Formula, Space group, Theory, Density [g/cm³], Energy above competing phases [meV/atom], Cohesive energy [eV/atom], States at Fermi level [per eV per atom]
ordered Ta0.75Nb0.25As, No. 25, DFT (r2SCAN), 11.16, -1, 5.90, 0.04